Compound; System; Functional; Remark; Result
amorphous SiO2 with a surface OH concentration of 4.1 × 10¹⁴ cm⁻²; etch step (*O)3Si(OH) + HF(g) + HF(g) → (*O)2SiF(OH) + *OH + HF(g) (HF breaking the Si-O back bond, with a second HF as the proton's relay), one Si at the site coordinated before the step to O at 1.60, 1.63, 1.64 and 1.64 Å, 1.45 nm² simulation cell; RPBE//r2SCAN+rVV10; "not checked against measurements; one patch of a glass that a learned potential made; one site of one small amorphous model; the surface is metastable, as it has a lower form"; "co-adsorption energy of both molecules before reaction (negative if bound) -0.31 eV; reaction energy (from the separated reactants to the separated products) -0.51 eV; reaction energy (from the separated reactants to the separated products, at the best site found) -1.27 eV; reaction energy (from the separated reactants to the adsorbed products, before desorption) -0.58 eV"
Si(100)-(2×1), with one H on each dimer atom; "etch step (*Si)2SiF2 + HF(g) + HF(g) → (*Si)SiF3 + *SiH + HF(g) (HF breaking the Si-Si back bond, with a second HF as the proton's relay; once the site has reacted with 1 HF), 1.18 nm² cell"; ωB97M-V//r2SCAN+rVV10; not checked against measurements; co-adsorption energy of both molecules before reaction (negative if bound) -0.65 eV